Calculations on rhombohedral La-Y compound La2Y3 (space group R-3m) with r2SCAN yield a density of states within about 0.2 eV of the Fermi level of 1.239 states/eV per atom.

With r2SCAN, we obtain for a (110) film of Mn-Fe-Co compound Mn2Fe3Co2 (approximately 11 Å thick, indexed in the ordered unit cell, with Pd on the outermost Co sites) a density of states within about 0.2 eV of the Fermi level of 0.524 states/eV per atom, a spin polarisation near the Fermi level of -43.23 % and a largest spin moment on one atom of 3.877 μB.